Within r²SCAN, tetragonal IrZn3 in I4/mmm is found to have a Fermi-level density of states g(E_F) in the presence of SOC of 0.32 per eV per atom and a cohesive energy with SOC of 2.95 eV atom⁻¹.
monoclinic Sr6AlRu2O12 in C2/m was studied in r²SCAN, where its ρ equals 5.59 g/cm3.
Within r²SCAN+rVV10, triclinic ScPSe4 in P-1 is found to have an elastic constant C44 of 6.4 GPa, an elastic constant C55 of 11.1 GPa, an elastic constant C66 of 18.9 GPa, an elastic constant C14 of 2.2 GPa, an elastic constant C15 of -5.4 GPa and an elastic constant C16 of -17.7 GPa.
Within r²SCAN+rVV10, monoclinic Rb2ScPuTe4 in P2/m is found to have a m_e* along b of 4.8 m0 and an effective electron mass in the a direction of 10 m0.
hexagonal Sc2Fe3Ir in P6_3/mmc was studied in r²SCAN, where its C_abs/V of a small sphere in water (400–700 nm) equals 14 μm²/μm³ and its C_abs/V of a small sphere in water (700–1350 nm) equals 3.8 μm²/μm³.
Within r²SCAN+rVV10, tetragonal CuAu2GeTe4 in I-4 is found to have a shear elastic modulus of 16.5 GPa, a Young's modulus E of 45.3 GPa, a Poisson's ratio of 0.38, a ρ of 7.64 g/cm3, a bulk modulus of 61.5 GPa and a universal anisotropy of 1.1.
orthorhombic Sr2Pt2Ag in Immm was studied in r²SCAN, where its avg. Bader charge (Sr) equals 1.36 e, its avg. Bader charge (Pt) equals -1.18 e and its avg. Bader charge (Ag) equals -0.35 e.
tetragonal FrKS in P4/nmm was studied in r²SCAN+rVV10, where its mean Bader basin volume V_Bader of Fr equals 45.0 Å^3, its mean Bader basin volume V_Bader of K equals 21.1 Å^3 and its mean Bader basin volume V_Bader of S equals 41.8 Å^3.